Calculated properties

* an N dangling bond (backed by two Si) near the interface of Si3N4 on the polar faces of GaN, 1.8 Å into the amorphous Si3N4 from interface 2, the N face, (000-1), of GaN against Si3N4, total charge 0, reaction: among the atoms of N• + H2, a step that breaks N-H and N-H and forms N-H: r2SCAN (remark: one path at one site in one model; a more direct path may be much lower; more than one step, with one saddle converged; not checked against measurements) energy of the transition state with respect to the neutral dangling bond plus free H₂ 0.13 eV